dichlorodioxomolybdenum(VI) in Pmc2₁, orthorhombic, nanosheet, 1-layer-thick film by rVV10 → electron affinity 6.03 eV
Al₂Ge₂O₈Sr in P3̄, trigonal, (101̄1) surface plane, thickness t = 11.9 Å by vdW-DF3-opt1 → electron affinity 4.11 eV
CaSb2F12, neutral F vacancy (site 5 of 6) in a sheet, 30-atom cell by SOGGA (remark: doubtful) → electron affinity 6.90 eV
thallium(I) astatide in Fm3̄m, cubic, (001) surface plane, thickness t = 10.5 Å by r2SCAN+rVV10+SOC → electron affinity 3.42 eV